crystal & space group & system & functional & result \\
\hline
BaAuSn3 & I4mm & - & HISS & electronic density of states near the Fermi level (within about 0.2 eV) 0.183 states/eV per atom \\
SnCa$_3$F$_2$ & #63 & (001)-plane biaxial strain: -0.8% & r²SCAN & volume per atom 22.6 Å³/atom \\
Sc$_2$Sr$_3$O$_6$ & #139 & +2.4% biaxial (001) strain at constant perpendicular cell length & HSE & calculated band gap E$_g$ 4.05 eV \\
ZnLiNaSe2 & P3m1 & - & LDA & electron band mass 0.13 m_0 \\